Computed values

| formula | case | functional | remark | result |
|---|---|---|---|---|
| the reaction Al(CH3)3* + ZrF4* → Al(CH3)3F* + ZrF3* on Al-terminated D023-ZrAl3(110) | - | rev-vdW-DF2 | the barrier may be too low, as DFT didn't follow the whole path | Zr-F distance in the transition state (breaking bond) 2.19 Å; Al-F distance in the transition state (forming bond) 2.66 Å; magnitude of the transition state's imaginary frequency (rigid slab) 76 cm-1; net Bader charge on the adsorbate in the transition state -1.13 e; zero-point correction to the forward barrier 0.00 eV |
| amorphous InGaZnO_x (In/Ga/Zn molar ratio 1/1/2) | O atom (bonded to 2 In and 2 Zn; 3.10 Å from the defect) at an O vacancy holding one H (charge -1; as H on metal; the missing O was bonded to 2 In and 2 Zn; nearest metals Zn at 1.9 Å, In at 2.1 Å, Zn at 2.7 Å, In at 3.0 Å and Ga at 3.2 Å) | LAK on r2SCAN geometries | such values missed their lab check; a learned potential made the glass; metals trap two of the electrons, and in HSE06 such forms are almost never as stable as charge +1; the sign means little, as η is near 1 | quadrupole coupling C_Q of ¹⁷O 1.72 MHz |